Mg diffusion by exchange with a vacancy in Ti₂AlC (P6₃/mmc) (occupying the Al lattice site, associated with a missing Al atom) was studied in RPBE on r2SCAN geometries (remark: the same calculation in r2SCAN missed its lab check; diffusion in real samples may be far faster), where its Q with thermal equilibrium vacancies (relative to bulk Al) equals 3.55 eV.
Within PBEsol, a 3-atom Mn cluster on monolayer 1T-HfS2 (lowest form found, unreacted with the surface) (remark: the same calculation in r2SCAN+rVV10 missed its lab check; a cluster changed between flat and heaped in this method; its magnetic state differs between methods; the flat form isn't level) is found to have an island binding energy per atom with respect to well-separated adatoms (> 0 if bound) of -0.27 eV, an energy cost of splitting off one atom as an isolated adatom of -0.09 eV and an Eb = (E_slab + n E_atom − E_cluster/slab)/n of 3.14 eV.
the aqueous cleavage of the Sn-O bond of Sn(OH)3-OSn(OH)3 (a cluster model of SnO2) by HO2⁻ (keeping its O-O bond) (3 further explicit waters, etchant at 1 mol/L, a path on which the metal first binds the new group) was studied in PBE0-D3(BJ)/SMD//B3LYP-D4 (remark: this method missed its lab check; includes the metal's uptake of water; the metal may hold too few waters; forms with a further bridge, which can be much lower, were left out), where its ΔG(separated reactants → reactant complex) at 25 °C equals -110.0 kJ mol⁻¹, its Gibbs free energy change at 25 °C from the separated reactants to transition state 1 (Sn-O bond-forming step) equals -100.5 kJ mol⁻¹ and its free energy of intermediate 1 (bond not yet cleaved, new ligand other than water bound to the metal) at 25 °C with respect to the separated reactants equals -126.0 kJ mol⁻¹.
a single Hf adatom at a close-packed step of W(110) was studied in r2SCAN+rVV10 (remark: the slab's magnetism may be an artefact), where its distance to the nearest W atom at the step's foot equals 2.70 Å, its q_Bader at the step foot equals 0.96 e and its Hirshfeld spin moment, absolute value, at the step's foot equals 0.01 μB.
Within r2SCAN, the pair of substitutional As on the Si site and off-centre substitutional C on the Ni site in NiSi (Pnma) (isostructural with MnP, 96 sites per supercell, pair at 1.97 Å with a nominal site separation of 2.26 Å, coordination shells sharing no host atoms, 3 silicon and 1 nickel atoms around the carbon) is found to have a V_rel(pair) − ΣV_rel(isolated defects) of 0.2 Å3, a largest displacement among the host lattice atoms of 0.19 Å, a Bader charge on As of 0.26 e, a minimum As-Ni distance of 2.28 Å, an off-center displacement of As of 0.65 Å and a Bader charge on C of -2.15 e.
Within transition-state theory on HSE06-D3(BJ)//r2SCAN+rVV10, the etch step (*N)2(*NH)SiF + H2O(g) → (*N)2SiF(OH)···*NH2 (H2O adding across the Si-N back bond (to *NH)) on amorphous Si₃N₄ surface terminated with 4.3 NH₂ and 4.3 NH per nm² (Si centre, starting bond lengths Si–F 1.61 Å, Si–N 1.70, 1.78 and 1.82 Å, surface area per cell 1.16 nm²) (remark: r2SCAN+rVV10 missed its lab check on barriers; its edge-sharing tetrahedra may be unusually reactive; one patch of a glass that a learned potential made; one site of one small amorphous model; the surface is metastable, as it has a lower form) is found to have a log10 of the reaction rate per free site in s⁻¹ from the gas phase at 1 Torr and 25 °C of -26.2, a log10 of the reaction rate per free site in s⁻¹ from the gas phase at 1 Torr and 250 °C of -14.2, a log10 of the reaction rate per free site in s⁻¹ from the gas phase at 1 Torr and 600 °C of -7.7, a log10 k (k in s⁻¹, reaction from the adsorbed state, 25 °C) of -25.6, a log10 k (k in s⁻¹, reaction from the adsorbed state, 250 °C) of -9.3 and a log10 k (k in s⁻¹, reaction from the adsorbed state, 600 °C) of -0.6.
An O atom (bonded to 4 In; 3.35 Å from the defect) at an O vacancy with one H 3.8 Å away (charge -1; as H on metal; the missing O was bonded to 3 In; the metals nearest to the vacant site are In at 1.8 Å, In at 1.9 Å, In at 2.2 Å, In at 3.5 Å and In at 3.5 Å) in non-crystalline In₂O₃ was studied in r2SCAN (remark: not checked against measurements; a learned potential made the glass; it may ionize in a larger cell; metals trap two of the electrons, and in HSE06 such forms are almost never as stable as charge +1; without the cell's charged background, about 0.2 eV higher per unit of positive charge; with the core hole its sign may differ), where its initial-state contribution to the O 1s binding energy shift from the average over O atoms in the defect-free film equals 0.32 eV and its initial-state ΔBE(O 1s) vs. the same atom without the defect equals 0.18 eV.
a dangling-bond center As2O≡In• near the interface between Al₂O₃ and an In-terminated InAs(001) substrate (0.7 Å into the InAs from interface 2, the lower cation-terminated (001) face of InAs against Al2O3, total charge 0, reaction: In• + H2O → In-OH + H) was studied in LC-ωPBE (remark: one path at one site in one model; the released atom ends up bonded, not free; an end point may not be fully relaxed; the products have a lower arrangement; not checked against measurements), where its final-state energy on the reaction path, measured from the unreacted neutral dangling bond and isolated H₂O equals 1.66 eV.